compound & space group & case & functional & remark & result \\
\hline
wurtzite beryllium monoxide & No. 186 & As substituting for O, neutral spin-1/2 center, direction-averaged & HSE06 (partly with r²SCAN force constants) + T-matrix and Boltzmann transport & the same calculation in r2SCAN missed its lab check; leaves out scattering by the defect's spin or reorientation; from a small supercell, whose images affect the defect strongly & κph (T = 300 K, n_def = 1 × 10¹⁷ cm⁻³) 381 W/(m K); κ_lat(300 K) at a defect concentration of 1×10¹⁸ cm⁻³ 371 W/(m K); lattice thermal conductivity at 300 K for a defect concentration of 1 × 10¹⁹ cm⁻³ 299 W/(m K); κL at 300 K with 1 × 10²⁰ defects/cm³ 127 W/(m K); lattice thermal conductivity at 300 K for a defect concentration of 1 × 10²¹ cm⁻³ 32.4 W/(m K) \\
IGZO (ZnInGaO₄) & No. 160 & Si substituting for Ga, ordered host, 1×10²⁰ defects per cm³ in charge state +1, excluding free-carrier scattering & PBEsol (partly with r²SCAN force constants) + T-matrix and Boltzmann transport & the same calculation in r2SCAN missed its lab check on dopants that give free carriers; the defect's scattering is probably a little low; the real, disordered material conducts heat much less well & lattice thermal conductivity along the c axis at 300 K 16.1 W/(m K) \\
4H-carborundum & No. 186 & Ta substituting for C, polytype 4H, C k-site, charge state +2, 1 unpaired e⁻, Ta relaxed off-site, carrier scattering excluded, direction-averaged & HSE06 (partly with r²SCAN force constants) + T-matrix and Boltzmann transport & the same calculation in r2SCAN missed its lab check on dopants that give free carriers; the defect's scattering is probably a little low; leaves out scattering by the defect's spin or reorientation; from a small supercell, whose images affect the defect strongly & κph (T = 300 K, n_def = 1 × 10¹⁷ cm⁻³) 464 W/(m K); κ_lat(300 K) at a defect concentration of 1×10¹⁸ cm⁻³ 415 W/(m K); lattice thermal conductivity at 300 K for a defect concentration of 1 × 10¹⁹ cm⁻³ 265 W/(m K); κL at 300 K with 1 × 10²⁰ defects/cm³ 97.7 W/(m K) \\
rutile SnO2 & P42/mnm & As on O's site, charge +5, As relaxed off the site, like an interstitial beside a vacancy, no free-carrier scattering, 1e20 defects/cm³, averaged over directions & r²SCAN + T-matrix and Boltzmann transport & this method missed its lab check on dopants that give free carriers; its structure depends on the supercell's size & lattice thermal conductivity κL at 300 K in the mass-only approximation for defect scattering 42.4 W/(m K) \\
wurtzite GaN & P63mc & Co on Ga's site, charge +2, no free-carrier scattering, 1e20 defects/cm³, averaged over directions & PBEsol (partly with r²SCAN force constants) + T-matrix and Boltzmann transport & the same calculation in r2SCAN missed its lab check on dopants that give free carriers; the defect's scattering is probably a little low; the change in the bonds probably reaches beyond the atoms calculated; from a small supercell, whose images affect the defect strongly & κL (300 K, defect IFC perturbation only) 153 W/(m K) \\